Simulation summary

intermetallic Au5Cu (P-62m) was studied in PET-OMat-S (machine-learned potential), where its volume per atom equals 17.1 Å^3/atom.
Within DFT-PBEsol, the (1 1 0) face of intermetallic La5Ga4Al (P4/mmm) (film thickness 10.5 Å) is found to have a density of electronic states g(E) within roughly 0.2 eV on either side of the Fermi level of 0.708 states/eV per atom.
The (0 1 0) face of molybdenum cobalt silicide (Mo2Co3Si4) (Imm2) (film thickness 17.3 Å) was studied in PBEsol+DMFT, where its largest lasting magnetic moment of any d shell in the paramagnetic regime equals 0.195 μB, its largest instantaneous d-shell magnetic moment equals 1.825 μB and its quasiparticle mass enhancement 1/Z equals 1.178.
Within DFT-HSE06, the (11-20) face of Ca1 S1 Se1 Y1 (R3m) (film thickness 5.9 Å) is found to have a density of electronic states g(E) within roughly 0.2 eV on either side of the Fermi level of 0.334 states/eV per atom.
The (0 1 0) face of silver(I) permanganate (P21/c) (film thickness 8.3 Å) was studied in HSE12s, where its E_vac − E_CBM equals 5.79 eV.
WAlO4 (Cmmm) was studied in SCAN+rVV10 (remark: doubtful: the cell's symmetry or starting geometry may have kept it from a lower structure), where its density of electronic states g(E) within roughly 0.4 eV on either side of the Fermi level equals 0.159 states/eV per atom.
Within AM05, the (010) surface of TaCo (Cmcm) (8.3 Å film) (remark: doubtful: it includes the strain energy of another functional's geometry) is found to have a surface energy σ of 3.19 J m⁻².
Within DFT-HSE06, yttrium scandium indium nitride (YSc2InN) (P2/m) is found to have a density of electronic states g(E) within roughly 0.4 eV on either side of the Fermi level of 0.402 states/eV per atom.
Neutral Va(As) (site 1 of 2) in As2 B4 P1 Sb1 (R3m) (supercell of 32 atoms) was studied in r2SCAN+D4 (remark: doubtful: the cell, or its vacuum, may be too small for this result), where its largest local magnetic moment (spin contribution) equals 0.408 μB.
The (010) surface of Cs2PdTe2 (Immm) (12.3 Å film) was studied in r2SCAN+SOC (remark: doubtful: it includes the strain energy of another functional's geometry), where its surface energy σ equals 0.36 J m⁻².
Neutral Va(F) in cesium silver lead fluoride (CsAgPbF6) (P312) (27 atoms per supercell, pure elements as reference) was studied in DFT-r2SCAN, where its energy of formation equals 2.85 eV.
Within DFT-PBEsol, francium sodium lithium phosphide (Fr2Na3LiP2) (Pm) is found to have a mass density of 4.029 g cm⁻³, an average nearest-neighbor distance ⟨dNN⟩ of 2.999 Å, a unit-cell parameter a of 6.863 Å, a b of 4.843 Å, a cell length c of 7.241 Å and a β (conventional cell) of 90.57 °.